rhombohedral barium hexafluorogermanate in R-3m by r²SCAN => zz component of the Ba electric-field-gradient tensor in its principal axis system 2.68 ×10²¹ V/m², η_Q(Ba) 0.00, magnitude of e²qQ/h at the Ba site 15.3 MHz, position of the highest-frequency peak in the barium NQR spectrum 7.66 MHz, zz component of the Ge electric-field-gradient tensor in its principal axis system -1.09 ×10²¹ V/m², η_Q(Ge) 0.00
Ba2NiBiN in P4/mmm by r²SCAN+rVV10 => zz component of the N electric-field-gradient tensor in its principal axis system -4.11 ×10²¹ V/m², η_Q(N) 0.00, magnitude of e²qQ/h at the N site 2.03 MHz, position of the highest-frequency peak in the nitrogen NQR spectrum 1.52 MHz
monoclinic CaOsBr6 in C2/m by r²SCAN+rVV10 => zz component of the Ca electric-field-gradient tensor in its principal axis system -1.99 ×10²¹ V/m², η_Q(Ca) 0.09, magnitude of e²qQ/h at the Ca site 1.96 MHz, position of the highest-frequency peak in the calcium NQR spectrum 0.420 MHz
rhombohedral Mg2Co3Ni in R-3m by r²SCAN => zz component of the Mg electric-field-gradient tensor in its principal axis system 0.02 ×10²¹ V/m², zz component of the Co electric-field-gradient tensor in its principal axis system -4.05 ×10²¹ V/m², η_Q(Co) 0.80, magnitude of e²qQ/h at the Co site 41.1 MHz, position of the highest-frequency peak in the cobalt NQR spectrum 8.21 MHz, zz component of the Ni electric-field-gradient tensor in its principal axis system -2.53 ×10²¹ V/m²
Ti2O3 in Immm by r²SCAN+U => zz component of the Ti electric-field-gradient tensor in its principal axis system 4.42 ×10²¹ V/m², η_Q(Ti) 0.26, magnitude of e²qQ/h at the Ti site 26.4 MHz, position of the highest-frequency peak in the titanium NQR spectrum 5.62 MHz
trigonal PrCrTeO6 in P-31c by r²SCAN+U => zz component of the O electric-field-gradient tensor in its principal axis system 9.61 ×10²¹ V/m², η_Q(O) 0.59, magnitude of e²qQ/h at the O site 5.95 MHz, position of the highest-frequency peak in the oxygen NQR spectrum 1.68 MHz
rhombohedral MgPd6P in R-3 by r²SCAN => zz component of the Mg electric-field-gradient tensor in its principal axis system 0.50 ×10²¹ V/m², η_Q(Mg) 0.00, magnitude of e²qQ/h at the Mg site 2.42 MHz, position of the highest-frequency peak in the magnesium NQR spectrum 0.726 MHz, zz component of the P electric-field-gradient tensor in its principal axis system -1.00 ×10²¹ V/m², η_Q(P) 0.00
tetragonal Sr2Ta2O5N in P4/mmm by r²SCAN => zz component of the Ta electric-field-gradient tensor in its principal axis system -14.2 ×10²¹ V/m², η_Q(Ta) 0.00, magnitude of e²qQ/h at the Ta site 1086 MHz, position of the highest-frequency peak in the tantalum NQR spectrum 233 MHz, zz component of the N electric-field-gradient tensor in its principal axis system -3.45 ×10²¹ V/m², η_Q(N) 0.00
orthorhombic Bi2CuZrS5 in Cmc2_1 by r²SCAN+rVV10 => zz component of the Cu electric-field-gradient tensor in its principal axis system 4.35 ×10²¹ V/m², η_Q(Cu) 0.24, magnitude of e²qQ/h at the Cu site 23.1 MHz, position of the highest-frequency peak in the copper NQR spectrum 11.7 MHz, zz component of the Zr electric-field-gradient tensor in its principal axis system 1.62 ×10²¹ V/m², η_Q(Zr) 0.49
Y3RhIr2ZnIn2 in Amm2 by r²SCAN => zz component of the Rh electric-field-gradient tensor in its principal axis system 4.43 ×10²¹ V/m², η_Q(Rh) 0.71, zz component of the Zn electric-field-gradient tensor in its principal axis system -1.20 ×10²¹ V/m², η_Q(Zn) 0.33, magnitude of e²qQ/h at the Zn site 3.54 MHz, position of the highest-frequency peak in the zinc NQR spectrum 1.04 MHz
tetragonal Mg3HfPd12 in P4/mmm by r²SCAN => zz component of the Hf electric-field-gradient tensor in its principal axis system -1.49 ×10²¹ V/m², η_Q(Hf) 0.00, magnitude of e²qQ/h at the Hf site 122 MHz, position of the highest-frequency peak in the hafnium NQR spectrum 26.1 MHz
orthorhombic SrPdP2O7 in Imma by r²SCAN => zz component of the Sr electric-field-gradient tensor in its principal axis system -6.58 ×10²¹ V/m², η_Q(Sr) 0.38, magnitude of e²qQ/h at the Sr site 48.6 MHz, position of the highest-frequency peak in the strontium NQR spectrum 8.00 MHz, zz component of the P electric-field-gradient tensor in its principal axis system 5.01 ×10²¹ V/m², η_Q(P) 0.71
tetragonal Ba2ZnIn3Sn4 in P-4m2 by r²SCAN => zz component of the Zn electric-field-gradient tensor in its principal axis system -0.15 ×10²¹ V/m², η_Q(Zn) 0.00, magnitude of e²qQ/h at the Zn site 0.448 MHz, position of the highest-frequency peak in the zinc NQR spectrum 0.134 MHz
CsRuV2O8 in C2/m by r²SCAN => zz component of the Cs electric-field-gradient tensor in its principal axis system -5.31 ×10²¹ V/m², η_Q(Cs) 0.27, magnitude of e²qQ/h at the Cs site 0.440 MHz, position of the highest-frequency peak in the cesium NQR spectrum 0.094 MHz, zz component of the Ru electric-field-gradient tensor in its principal axis system 1.19 ×10²¹ V/m², η_Q(Ru) 0.36
orthorhombic AgScSnS3 in Pnma by r²SCAN => zz component of the Sn electric-field-gradient tensor in its principal axis system -16.0 ×10²¹ V/m², η_Q(Sn) 0.30
Li3MnAl2O6 in P-1 by r²SCAN+U => zz component of the Mn electric-field-gradient tensor in its principal axis system 6.28 ×10²¹ V/m², η_Q(Mn) 0.24, magnitude of e²qQ/h at the Mn site 50.1 MHz, position of the highest-frequency peak in the manganese NQR spectrum 14.9 MHz
tetragonal LaFe2Ga2B in P4/mmm by r²SCAN => zz component of the La electric-field-gradient tensor in its principal axis system -9.60 ×10²¹ V/m², η_Q(La) 0.17, magnitude of e²qQ/h at the La site 47.8 MHz, position of the highest-frequency peak in the lanthanum NQR spectrum 10.2 MHz, zz component of the Fe electric-field-gradient tensor in its principal axis system -5.46 ×10²¹ V/m², η_Q(Fe) 0.14
tetragonal ScCo4P2 in P4_2/mnm by r²SCAN => zz component of the Sc electric-field-gradient tensor in its principal axis system -2.11 ×10²¹ V/m², η_Q(Sc) 0.70, magnitude of e²qQ/h at the Sc site 11.2 MHz, position of the highest-frequency peak in the scandium NQR spectrum 2.28 MHz, zz component of the Co electric-field-gradient tensor in its principal axis system 1.75 ×10²¹ V/m², η_Q(Co) 0.72
monoclinic C6H4Cu2N4S2 in P2_1/c by r²SCAN+rVV10 => zz component of the Cu electric-field-gradient tensor in its principal axis system 4.44 ×10²¹ V/m², η_Q(Cu) 0.92, magnitude of e²qQ/h at the Cu site 23.6 MHz, position of the highest-frequency peak in the copper NQR spectrum 13.4 MHz, zz component of the S electric-field-gradient tensor in its principal axis system 21.3 ×10²¹ V/m², η_Q(S) 0.21
orthorhombic Rb2CrBr4Cl2 in Cmme by r²SCAN+U+rVV10 => zz component of the Cr electric-field-gradient tensor in its principal axis system -2.93 ×10²¹ V/m², η_Q(Cr) 0.01, magnitude of e²qQ/h at the Cr site 10.6 MHz, position of the highest-frequency peak in the chromium NQR spectrum 5.31 MHz, zz component of the Cl electric-field-gradient tensor in its principal axis system 11.4 ×10²¹ V/m², η_Q(Cl) 0.02
tetragonal Ta5VSn2 in P-4m2 by r²SCAN => zz component of the V electric-field-gradient tensor in its principal axis system -3.35 ×10²¹ V/m², η_Q(V) 0.00, magnitude of e²qQ/h at the V site 4.21 MHz, position of the highest-frequency peak in the vanadium NQR spectrum 0.903 MHz, zz component of the Sn electric-field-gradient tensor in its principal axis system 1.91 ×10²¹ V/m², η_Q(Sn) 0.45
cubic SrCa12Zn6 in Im-3 by r²SCAN => zz component of the Sr electric-field-gradient tensor in its principal axis system 0.00 ×10²¹ V/m², zz component of the Ca electric-field-gradient tensor in its principal axis system -1.45 ×10²¹ V/m², η_Q(Ca) 0.79, magnitude of e²qQ/h at the Ca site 1.43 MHz, position of the highest-frequency peak in the calcium NQR spectrum 0.287 MHz, zz component of the Zn electric-field-gradient tensor in its principal axis system 1.12 ×10²¹ V/m²
Y5CS5 in C2/m by r²SCAN => zz component of the C electric-field-gradient tensor in its principal axis system 1.09 ×10²¹ V/m², η_Q(C) 0.29
C10H5Cl2NO2 in P-1 by r²SCAN+rVV10 => zz component of the N electric-field-gradient tensor in its principal axis system -7.68 ×10²¹ V/m², η_Q(N) 0.05, magnitude of e²qQ/h at the N site 3.79 MHz, position of the highest-frequency peak in the nitrogen NQR spectrum 2.90 MHz
tetragonal ThRh2B2C in I4/mmm by r²SCAN => zz component of the Th electric-field-gradient tensor in its principal axis system 3.17 ×10²¹ V/m², η_Q(Th) 0.00, magnitude of e²qQ/h at the Th site 239 MHz, position of the highest-frequency peak in the thorium NQR spectrum 71.6 MHz, zz component of the Rh electric-field-gradient tensor in its principal axis system 18.0 ×10²¹ V/m², η_Q(Rh) 0.00
rhombohedral LiCdTeI in R3m by r²SCAN+rVV10 => zz component of the Te electric-field-gradient tensor in its principal axis system -19.5 ×10²¹ V/m², η_Q(Te) 0.00, zz component of the I electric-field-gradient tensor in its principal axis system 11.7 ×10²¹ V/m², η_Q(I) 0.00, magnitude of e²qQ/h at the I site 195 MHz, position of the highest-frequency peak in the iodine NQR spectrum 58.6 MHz
cubic Ti4Ir2N in Fd-3m by r²SCAN => zz component of the N electric-field-gradient tensor in its principal axis system 0.45 ×10²¹ V/m², η_Q(N) 0.00, magnitude of e²qQ/h at the N site 0.220 MHz, position of the highest-frequency peak in the nitrogen NQR spectrum 0.165 MHz
tetragonal Rb3MnH5 in I4/mcm by r²SCAN => zz component of the Mn electric-field-gradient tensor in its principal axis system -1.70 ×10²¹ V/m², η_Q(Mn) 0.00, magnitude of e²qQ/h at the Mn site 13.6 MHz, position of the highest-frequency peak in the manganese NQR spectrum 4.08 MHz
orthorhombic Ti2Nb in Pmmn by r²SCAN => zz component of the Nb electric-field-gradient tensor in its principal axis system -4.76 ×10²¹ V/m², η_Q(Nb) 0.54, magnitude of e²qQ/h at the Nb site 36.8 MHz, position of the highest-frequency peak in the niobium NQR spectrum 5.99 MHz
monoclinic Ca2ZnAl6 in C2/m by r²SCAN => zz component of the Ca electric-field-gradient tensor in its principal axis system 0.59 ×10²¹ V/m², η_Q(Ca) 0.18, magnitude of e²qQ/h at the Ca site 0.585 MHz, position of the highest-frequency peak in the calcium NQR spectrum 0.125 MHz, zz component of the Zn electric-field-gradient tensor in its principal axis system -0.43 ×10²¹ V/m², η_Q(Zn) 0.50
monoclinic Sc2Rh2Ga3Ge in Cm by r²SCAN => zz component of the Ge electric-field-gradient tensor in its principal axis system 6.25 ×10²¹ V/m², η_Q(Ge) 0.47, magnitude of e²qQ/h at the Ge site 29.6 MHz, position of the highest-frequency peak in the germanium NQR spectrum 4.85 MHz
Ta3TeBr7 in Cm by r²SCAN+rVV10 => zz component of the Te electric-field-gradient tensor in its principal axis system 1.83 ×10²¹ V/m², η_Q(Te) 0.03